Calculated properties

Cd4S3Te (11-20) surface (R-3m, #166), 5.8 Å thick; PBEsol; WF 4.95 eV
Pb2SeTe (11-20) surface (R-3m, #166), 6.8 Å thick; LDA; specific surface energy 0.62 J m⁻²
IrCuAl2 intermetallic, (110)-oriented film, thickness ≈ 8 Å, Pt substituted for the outermost Al; WC; near-Fermi-level density of states (DOS, window half-width ≈ 0.2 eV) 0.641 states/eV per atom
MnSb (manganese antimonide), (10-10)-oriented film, thickness ≈ 10 Å, As substituted for the outermost Sb; PBEsol; near-Fermi-level density of states (DOS, window half-width ≈ 0.2 eV) 0.624 states/eV per atom; spin polarization around the Fermi energy 6.03 %; largest on-site spin moment 3.072 μ_B
Co2PBr (P-6m2, #187); PW91 (remark: doubtful); near-Fermi-level density of states (DOS, window half-width ≈ 0.4 eV) 0.672 states/eV per atom
La3LuTe12 (lanthanum lutetium telluride), 2D sheet; PBE; avg. NN distance rNN 3.149 angstrom; thickness excluding van der Waals radii 9.483 angstrom; lattice parameter along the a axis 6.212 angstrom; average distance from La to its 9 nearest neighbors 3.342 angstrom; average distance from Lu to its 9 nearest neighbors 3.286 angstrom
GaInSb2 (gallium indium antimonide) (P3m1, #156), (11-20)-oriented surface, 9.1 Å thick; HSEsol; calculated bandgap energy 1.44 eV [lab value: bulk Ga0.5In0.5Sb (alloy, F-43m): band gap = 0.43 eV]
InFeO3 (indium iron oxide) (P6_3/mmc, #194), neutral Fe vacancy (V_Fe), 30-atom simulation cell; PBE; near-Fermi-level density of states (DOS, window half-width ≈ 0.4 eV) 0.395 states/eV per atom; spin polarization around the Fermi energy -55.44 %; total spin magnetic moment of the cell 13.47 μ_B; largest on-site spin moment 2.771 μ_B